{"formula": "BiPt3O8", "sg": "P63mc", "xc": "DFT-r2SCAN", "principal component of the electric field gradient at the bismuth site [×10²¹ V/m²]": -16.6, "electric field gradient asymmetry η at the bismuth nucleus": 0.00, "absolute value of eQV_zz/h at the bismuth nucleus [MHz]": 170, "position of the highest-frequency peak in the bismuth NQR spectrum [MHz]": 28.3}
{"formula": "YCrSbO6", "sg": "P-31c", "xc": "r2SCAN+U", "principal component of the electric field gradient at the antimony site [×10²¹ V/m²]": 4.34, "electric field gradient asymmetry η at the antimony nucleus": 0.00, "absolute value of eQV_zz/h at the antimony nucleus [MHz]": 57.0, "position of the highest-frequency peak in the antimony NQR spectrum [MHz]": 17.1, "principal component of the electric field gradient at the oxygen site [×10²¹ V/m²]": -6.32, "electric field gradient asymmetry η at the oxygen nucleus": 0.93}
{"formula": "LaTi2Fe9", "sg": "R-3m", "xc": "DFT-r2SCAN", "principal component of the electric field gradient at the lanthanum site [×10²¹ V/m²]": -10.1, "electric field gradient asymmetry η at the lanthanum nucleus": 0.00, "absolute value of eQV_zz/h at the lanthanum nucleus [MHz]": 50.2, "position of the highest-frequency peak in the lanthanum NQR spectrum [MHz]": 10.8, "principal component of the electric field gradient at the titanium site [×10²¹ V/m²]": -0.29, "electric field gradient asymmetry η at the titanium nucleus": 0.00}
{"formula": "Mg2Zn3Ge", "sg": "R-3m", "xc": "DFT-r2SCAN", "principal component of the electric field gradient at the magnesium site [×10²¹ V/m²]": 0.28, "electric field gradient asymmetry η at the magnesium nucleus": 0.00, "absolute value of eQV_zz/h at the magnesium nucleus [MHz]": 1.34, "position of the highest-frequency peak in the magnesium NQR spectrum [MHz]": 0.401, "principal component of the electric field gradient at the zinc site [×10²¹ V/m²]": 4.38, "electric field gradient asymmetry η at the zinc nucleus": 0.29}
{"formula": "La2FeAl4Ge2", "sg": "I4/mmm", "xc": "DFT-r2SCAN", "principal component of the electric field gradient at the aluminum site [×10²¹ V/m²]": 3.88, "electric field gradient asymmetry η at the aluminum nucleus": 0.74, "absolute value of eQV_zz/h at the aluminum nucleus [MHz]": 13.7, "position of the highest-frequency peak in the aluminum NQR spectrum [MHz]": 3.79, "principal component of the electric field gradient at the germanium site [×10²¹ V/m²]": 2.88, "electric field gradient asymmetry η at the germanium nucleus": 0.13}
{"formula": "Cu2InGaO4", "sg": "P-3m1", "xc": "DFT-r2SCAN", "principal component of the electric field gradient at the copper site [×10²¹ V/m²]": -8.28, "electric field gradient asymmetry η at the copper nucleus": 0.00, "absolute value of eQV_zz/h at the copper nucleus [MHz]": 44.0, "position of the highest-frequency peak in the copper NQR spectrum [MHz]": 22.0, "principal component of the electric field gradient at the indium site [×10²¹ V/m²]": 3.04, "electric field gradient asymmetry η at the indium nucleus": 0.00}
{"formula": "CoPd4Pt4", "sg": "I4/mmm", "xc": "DFT-r2SCAN", "principal component of the electric field gradient at the cobalt site [×10²¹ V/m²]": -2.48, "electric field gradient asymmetry η at the cobalt nucleus": 0.00, "absolute value of eQV_zz/h at the cobalt nucleus [MHz]": 25.1, "position of the highest-frequency peak in the cobalt NQR spectrum [MHz]": 5.39, "principal component of the electric field gradient at the palladium site [×10²¹ V/m²]": 1.26, "electric field gradient asymmetry η at the palladium nucleus": 0.05}
{"formula": "KNbOBr2Cl2", "sg": "C2", "xc": "r2SCAN+rVV10", "principal component of the electric field gradient at the bromine site [×10²¹ V/m²]": 19.0, "electric field gradient asymmetry η at the bromine nucleus": 0.39, "absolute value of eQV_zz/h at the bromine nucleus [MHz]": 142, "position of the highest-frequency peak in the bromine NQR spectrum [MHz]": 72.8, "principal component of the electric field gradient at the chlorine site [×10²¹ V/m²]": 8.58, "electric field gradient asymmetry η at the chlorine nucleus": 0.34}
{"formula": "Ir2GeSi", "sg": "Pmn21", "xc": "DFT-r2SCAN", "principal component of the electric field gradient at the germanium site [×10²¹ V/m²]": -8.35, "electric field gradient asymmetry η at the germanium nucleus": 0.13, "absolute value of eQV_zz/h at the germanium nucleus [MHz]": 39.6, "position of the highest-frequency peak in the germanium NQR spectrum [MHz]": 6.59, "principal component of the electric field gradient at the silicon site [×10²¹ V/m²]": -2.92, "electric field gradient asymmetry η at the silicon nucleus": 0.33}
{"formula": "C4H12Cl4N2Pt", "sg": "Cmce", "xc": "r2SCAN+rVV10", "principal component of the electric field gradient at the chlorine site [×10²¹ V/m²]": 19.7, "electric field gradient asymmetry η at the chlorine nucleus": 0.11, "absolute value of eQV_zz/h at the chlorine nucleus [MHz]": 38.9, "position of the highest-frequency peak in the chlorine NQR spectrum [MHz]": 19.5}
{"formula": "CaCu2P2", "sg": "I4/mmm", "xc": "DFT-r2SCAN", "principal component of the electric field gradient at the calcium site [×10²¹ V/m²]": -0.12, "electric field gradient asymmetry η at the calcium nucleus": 0.00, "absolute value of eQV_zz/h at the calcium nucleus [MHz]": 0.123, "position of the highest-frequency peak in the calcium NQR spectrum [MHz]": 0.026, "principal component of the electric field gradient at the copper site [×10²¹ V/m²]": -0.50, "electric field gradient asymmetry η at the copper nucleus": 0.00}
{"formula": "Mg2Rh5PtB2", "sg": "P4/mbm", "xc": "DFT-r2SCAN", "principal component of the electric field gradient at the magnesium site [×10²¹ V/m²]": -0.38, "electric field gradient asymmetry η at the magnesium nucleus": 0.90, "absolute value of eQV_zz/h at the magnesium nucleus [MHz]": 1.81, "position of the highest-frequency peak in the magnesium NQR spectrum [MHz]": 0.486, "principal component of the electric field gradient at the boron site [×10²¹ V/m²]": 0.53, "electric field gradient asymmetry η at the boron nucleus": 0.57}
{"formula": "BaMg7Al5", "sg": "Imm2", "xc": "DFT-r2SCAN", "principal component of the electric field gradient at the barium site [×10²¹ V/m²]": -1.65, "electric field gradient asymmetry η at the barium nucleus": 0.91, "absolute value of eQV_zz/h at the barium nucleus [MHz]": 9.43, "position of the highest-frequency peak in the barium NQR spectrum [MHz]": 5.32}
{"formula": "MgAuZn4", "sg": "Cmcm", "xc": "DFT-r2SCAN", "principal component of the electric field gradient at the magnesium site [×10²¹ V/m²]": -1.06, "electric field gradient asymmetry η at the magnesium nucleus": 0.98, "absolute value of eQV_zz/h at the magnesium nucleus [MHz]": 5.08, "position of the highest-frequency peak in the magnesium NQR spectrum [MHz]": 1.35}
{"formula": "Ba2NiPt3Sb4", "sg": "P-4m2", "xc": "DFT-r2SCAN", "principal component of the electric field gradient at the barium site [×10²¹ V/m²]": 2.34, "electric field gradient asymmetry η at the barium nucleus": 0.70, "absolute value of eQV_zz/h at the barium nucleus [MHz]": 13.3, "position of the highest-frequency peak in the barium NQR spectrum [MHz]": 7.19, "principal component of the electric field gradient at the nickel site [×10²¹ V/m²]": -0.77, "electric field gradient asymmetry η at the nickel nucleus": 0.00}
{"formula": "PuNi2GeH", "sg": "Cmcm", "xc": "DFT-r2SCAN", "principal component of the electric field gradient at the nickel site [×10²¹ V/m²]": -1.87, "electric field gradient asymmetry η at the nickel nucleus": 0.04, "absolute value of eQV_zz/h at the nickel nucleus [MHz]": 7.34, "position of the highest-frequency peak in the nickel NQR spectrum [MHz]": 3.67, "principal component of the electric field gradient at the germanium site [×10²¹ V/m²]": -2.90, "electric field gradient asymmetry η at the germanium nucleus": 0.15}